Computed values

At the r²SCAN level, Ni6RuGa in Fmmm, no. 69 shows a real dielectric function ε1(633 nm) of -13 and an Im(ε) at 633 nm of 26.
At the r²SCAN level, ZrV6P4 in P-6m2, no. 187 shows a density of states at the Fermi energy of 0.52 per eV per atom.
At the r²SCAN level, ScSn2 in I4_1/amd, no. 141 shows a volume-normalised absorption cross-section of a small spherical particle in water over 400–700 nm of 13 μm²/μm³ and a volume-normalised absorption cross-section of a small spherical particle in water over 700–1350 nm of 4.4 μm²/μm³.
According to r²SCAN+rVV10, RbPbAlTe3 in Cmcm, no. 63 has a shortest Al–Te distance of 2.58 Å, a shortest Pb–Te distance of 3.19 Å and a shortest Rb–Te distance of 3.69 Å.
At the r²SCAN level, ScMgIn in P-62m, no. 189 shows a shortest Mg–In distance of 2.81 Å and a shortest Sc–In distance of 3.11 Å.
At the r²SCAN level, Na4V2O7 in C2/m shows an electron effective mass of 5.70 m_e.
At the r²SCAN+U level, LaTiF6 in Immm, no. 71 shows a Curie–Weiss θ of -0.72 K.
According to r²SCAN+rVV10, Y2BiSb in R-3m has a volume-normalised absorption cross-section of a small spherical particle in water over 400–700 nm of 12 μm²/μm³ and a volume-normalised absorption cross-section of a small spherical particle in water over 700–1350 nm of 4.3 μm²/μm³.
According to r²SCAN+rVV10, GaSbTe3 in P2_1/m, no. 11 has a pressure coefficient of the band gap dE_g/dP of -162 meV/GPa, a theoretical bandgap volume deformation potential αV of 3.05 eV, a theoretical derivative of the smallest direct gap with respect to ln V of 3.28 eV and a modulus of hydrostatic compression of 18.8 GPa.
According to r²SCAN, Sc3RuGa3Si2 in P-62m, no. 189 has a density of states at the Fermi energy of 0.23 per eV per atom.
According to r²SCAN, TiMoRh6 in P4/mmm, no. 123 has an interband ε2 at 3 eV of 28 and an interband ε2 at 5 eV of 6.6.
At the r²SCAN level, C20H15BrN2OS in P-1, no. 2 shows an Eg (r2SCAN, no SOC) of 2.70 eV.
At the r²SCAN level, iron diantimonide in I4/mcm, no. 140 shows a C11 of 129 GPa, a C12 of 60.1 GPa, a C13 of 49.1 GPa, a C33 of 135 GPa, a C44 of 17.2 GPa and a C66 of 46.1 GPa.
According to r²SCAN, ThCr2Si2-type SrCo2Si2 (remark: metallic, and in good metals electrons carry most of the heat) has an electronic contribution to the thermal conductivity at room temperature (Wiedemann–Franz law) of 48 W/mK, a Pugh's ductility index (B/G) of 1.22, a longitudinal elastic wave velocity (vl) of 5.72 km/s, a transverse sound velocity of 3.58 km/s, a Debye-averaged speed of sound of 3.94 km/s, a θD of 461 K and a lower limit of lattice thermal conductivity of 1.1 W/mK.
At the r²SCAN+rVV10 level, Tl2Ag2PaSe4 in C2/m, no. 12 shows a shortest Ag–Se distance of 2.66 Å, a shortest Pa–Se distance of 2.88 Å and a shortest Tl–Se distance of 3.16 Å.
According to r²SCAN+rVV10 shifted to the HSE06 gap, Tl2Y2ZrSe6 in C2/m, no. 12 has a refractive index at 589 nm for light polarized almost perpendicular to the bc plane of 3.02, a real part of the refractive index for E ∥ b at 589 nm of 3.15 and a n (λ = 589 nm, E at 8° to c) of 3.27.
At the r²SCAN level, Zr4NiRu3 in Pmmm, no. 47 shows a Bader volume averaged over Zr sites of 13.4 Å3, a Bader volume averaged over Ni sites of 17.7 Å3 and a Bader volume averaged over Ru sites of 21.9 Å3.
According to r²SCAN+U, GaVO3 in Cmcm has an electron effective mass of 2.00 m_e.
According to r²SCAN, Pd2TiSi in Cmcm, no. 63 has a lightness in the CIE L*a*b* color space of 80, a CIELAB a* of 0.00, a CIELAB yellow-blue coordinate b* of 3 and a chroma C* of 3.
At the r²SCAN+rVV10 level, SrHgPaBr6 in P-31c, no. 163 shows an average partial charge on strontium by Bader partitioning of 1.60 e, an average partial charge on mercury by Bader partitioning of 0.02 e, an average partial charge on protactinium by Bader partitioning of 2.32 e and an average partial charge on bromine by Bader partitioning of -0.66 e.
According to r²SCAN, BaNiHfS3 in Cmcm, no. 63 has a bulk modulus K of 80 GPa.
According to r²SCAN, SrCaAg10 in Pmmm, no. 47 has a density of states at the Fermi energy of 0.35 per eV per atom.
At the r²SCAN level, NaTiVS3 in Cmcm, no. 63 shows a shortest V–S distance of 2.26 Å, a shortest Ti–S distance of 2.50 Å and a shortest Na–S distance of 2.88 Å.
According to r²SCAN, LaZn5Al7 in Imm2, no. 44 (remark: metallic, and in good metals electrons carry most of the heat) has a Pugh's ductility index (B/G) of 2.80, a longitudinal elastic wave velocity (vl) of 4.98 km/s, a transverse sound velocity of 2.45 km/s, a Debye-averaged speed of sound of 2.75 km/s, a θD of 319 K and a lower limit of lattice thermal conductivity of 0.84 W/mK.